First-principles data

When triclinic C16H2Br2F10N4 [P-1] is calculated with r2SCAN+rVV10 shifted to the HSE06 gap, the n (λ = 589 nm, E at 48° to a) is 1.54, the 589 nm refractive index for polarization 38° off the c-axis is 2.03 and the n (λ = 589 nm, E at 42° to a) is 2.40.

When orthorhombic RbFeSeS [Immm] is calculated with r2SCAN+rVV10 shifted to the HSE06 gap, the refractive index for 589 nm light polarised parallel to the a-axis is 2.78, the refractive index nb at 589 nm is 2.46 and the refractive index along the c axis at 589 nm is 2.46.